Computed values

[r2SCAN meta-GGA] Fe2PtPd (Pmm2), spins alternating (010) planes (remark: doubtful: it includes the strain energy of another functional's geometry): energy relative to the ferromagnetic start = 273.8 meV per Fe atom
[PET-OMat-S (machine-learned potential)] PdNi3 (No. 225), at 12 GPa: volume = 11.4 Å³/atom
[DFT (PBEsol)] CrCuHgZn (No. 99), at 8 GPa: density of states within about 0.2 eV of the Fermi level = 0.495 states/eV per atom, mean Fermi velocity = 5.083 10⁵ m/s, spin polarisation near the Fermi level = -18.94 %, largest spin moment on one atom = 3.089 μB
[DFT-LDA] ordered SnTi0.5Zr0.5O3 (No. 123): calculated smallest direct gap = 1.550 eV
[GFN1-xTB (tight binding)] fluorite-type cobalt disilicide (No. 225), -3% biaxial strain in the (001) plane, other dimensions held: lowest optical phonon at the zone centre (negative if imaginary) = 345.3 cm⁻¹
[DFT (PBEsol)] Sr2HfSnO6 (P4/mbm): energy relative to the I4/m order = 7.392 meV/atom
[DFT (PBEsol)] AgY3S3TeSe (No. 174): density = 3.457 g/cm³, mean distance to the nearest neighbour = 2.548 Å, lattice constant a = 9.333 Å, lattice constant c = 4.313 Å, mean distance from the Ag site to its 3 nearest neighbours = 2.394 Å
[r²SCAN+rVV10] NbWSe3Te (No. 156): volume = 22.7 Å³/atom